DFT results

Within DFT (r2SCAN), an O atom (neighbours Ga at 1.84 Å (which has 5 O), Ga at 1.93 Å (6 O), Ga at 2.12 Å (5 O), Ga at 2.15 Å (5 O)) in Ga2O3 in the amorphous phase (defect-free quenched configuration #1) (remark: not checked against measurements; a learned potential made the glass) is found to have an initial-state O 1s core-level binding energy shift relative to the O average in the defect-free film of -0.14 eV.
Within optB88-vdW//rev-vdW-DF2, alpha-Zn3P2 (P42/nmc) (remark: not checked against measurements) is found to have a formation energy (from solid Zn and black phosphorus) of -0.2 eV atom⁻¹.
Within hybrid DFT (HSE06), a P-for-O substitution in alpha-quartz SiO2 (P3_221) (charge +1, spin 1, about C1 symmetry, nucleus: O with 2 Si at 1.62 to 1.63 Å, 2.87 Å from the atom with the most spin) (remark: the ground state is unsure) is found to have a Np↑ − Np↓ in the atom's PAW sphere of 0.037 electrons.
Within r2SCAN+rVV10, one Ta atom on free-standing monolayer h-BN with a Stone-Wales defect (at the transition state for passing through) (remark: the atom heals the defect; the saddle is unconfirmed) is found to have an energy required to deform the sheet of 1.37 eV.
Within transition-state theory on r2SCAN+rVV10, the reaction Mo(CO)6 → Mo(CO)5* + CO at a full inhibitor layer of acetic acid (bound by AcOH + NH2* → C2H3O2* + NH3; 4.3 per nm²) on a-Si3N4 with 4.3 NH2/nm² and 4.3 NH/nm² (A = 1.16 nm², P = 10 Pa) (remark: not checked against measurements; its edge-sharing tetrahedra may be unusually reactive; one patch of a glass that a learned potential made; the slab has a lower form; with estimated vibrations) is found to have a log10 of net reaction events per site per second at 150 °C, disregarding competing reactions of -16.7, a log10 of net reaction events per site per second at 250 °C, disregarding competing reactions of -13.6 and a log10 of net reaction events per site per second at 350 °C, disregarding competing reactions of -11.4.
gaseous Ta(NH2)3 (name: triamidotantalum) was studied in B2GP-PLYP-D3(BJ)//ωB97X-D3(BJ) (remark: not checked against measurements), where its IE_v equals 5.82 eV and its adiabatic ionization potential equals 5.58 eV.
Within r2SCAN+rVV10 on rev-vdW-DF2 geometries, an ordered monolayer of the thiol C10H5F17S (R-SH → RS* + ½ H2, R = 1H,1H,2H,2H-perfluorodecyl) on adsorbate-free Ag(111) surface (2.78 molecules per square nanometre, with 1 in the computational cell) (remark: not checked against measurements) is found to have a work function Φ of the uncoated substrate of 4.53 eV.
Ti-doped polar orthorhombic ZrO2 (Pca2₁) with Ti on 18.8% of cation sites (0 GPa, one Zr26Ti6O64 quasirandom supercell, spatially uniform +P to −P switching, tetragonal pathway) was studied in DFT-LDA (remark: not checked against measurements), where its polarization reversal barrier equals 35.0 meV per formula unit, its ΔE between final and initial polarization states, E_final − E_initial, with dopants kept on their original sites equals -1.3 meV per formula unit and its Ps along c (ΔP/2) equals 57.7 μC/cm².
Within PBE0-D3(BJ)//ωB97X-D3(BJ), gaseous SiH3OO (name: silylperoxyl radical) (remark: not checked against measurements) is found to have an IE_v of 10.46 eV, a vertical electron affinity of 1.02 eV, an EA (adiabatic, to the rearranged anion) of 2.46 eV and an E(neutral) − E(anion) at the rearranged anion geometry of 3.71 eV.
Within PBEsol (partly with r2SCAN force constants) + T-matrix, a Ge-for-C substitution in 4H-SiC (P6_3mc) (hexagonal C position in the 4H lattice, charge q = +2, 2 unpaired e⁻) (remark: not checked against measurements; the defect's scattering is probably a little low; a weak resonance can come from the cell's size; leaves out scattering by the defect's spin or reorientation; rough, as its electronic state depends on the k-points; the force constants are rough; sensitive to a small gap between the defect's levels) is found to have a resonant frequency of phonon–defect scattering of 2.9 THz.
A Zn atom (bonded to 5 O; 3.35 Å from the defect) at an O vacancy (charge 0; the missing O was bonded to 2 In and 1 Zn; nearest metals In at 1.7 Å, Zn at 1.8 Å, In at 1.9 Å, In at 3.3 Å and Zn at 3.3 Å) in amorphous In-Ga-Zn oxide (In:Ga:Zn = 3:1:1) was studied in DFT (r2SCAN) (remark: not checked against measurements; a learned potential made the glass; it may ionize in a larger cell; includes a lasting rearrangement of the glass; with the core hole its sign may differ), where its initial-state Zn 1s core-level binding energy shift relative to the Zn average in the defect-free film equals -0.05 eV and its initial-state chemical shift of the Zn 1s XPS binding energy from the same atom's defect-free value equals 0.15 eV.
Within r2SCAN+rVV10, a restructured amorphous Al2O3 surface bearing OH groups following uptake of 5.4 HCl per nm² (surface unit cell of 1.11 nm²) (remark: a rebuilt layer, which a real surface needn't reach; one patch of a glass that a learned potential made) is found to have a no. of broken back bonds (whole cell) of 4.
An O atom (neighbours Ga at 1.89 Å (which has 4 O), Zn at 2.17 Å (4 O), In at 2.18 Å (5 O), In at 2.32 Å (5 O); 2.42 Å from the defect) at an O vacancy (charge +2; the missing O was bonded to 2 In, 1 Ga and 1 Zn; nearest metals Zn at 1.9 Å, In at 2.3 Å, In at 2.5 Å, Ga at 2.5 Å and Ga at 3.6 Å) in amorphous In-Ga-Zn oxide (In:Ga:Zn = 10:1:1) was studied in r2SCAN with a full core hole (remark: such values missed their lab check; a learned potential made the glass), where its oxygen K-edge absorption threshold shift ΔE relative to the same atom in the absence of the defect equals 0.05 eV and its centre-of-gravity shift of the O K-edge absorption spectrum with respect to the same atom in the defect-free cell equals -0.35 eV.
the aqueous conversion of [Fe(SO3)(H2O)5]⁺ (octahedral, sextet, ligand bound by 1 O) to [Fe(HSO3)(OH)(H2O)4]⁺ (octahedral, sextet, ligand bound by 1 O, protonated at O) (balanced by liquid water; ligand, in any protonation state: sulfite) was studied in PBE0-D3(BJ)/SMD//B3LYP-D4 with no outer waters (remark: not checked against measurements), where its standard ΔG at 25 °C equals 9.5 kJ/mol.
Within r2SCAN with semicore states, an In atom (bonded to 5 O at 2.06 to 2.25 Å) in amorphous multicomponent oxide with In, Ga and Zn cations in a mole ratio of 4:1:1 (defect-free quenched configuration #2) (remark: such values missed their lab check, which had only other elements; a learned potential made the glass) is found to have a nuclear quadrupole interaction constant C_Q(¹¹⁵In) of -78 MHz.
scission of surface-bound Al(CH3)2Cl into surface-bound Al(CH3)Cl and CH3 on the Al termination of θ-CuAl2(001) was studied in RPBE//rev-vdW-DF2 (remark: this method puts whole depositions too far uphill), where its ΔE_rxn (species adsorbed separately) equals -0.21 eV.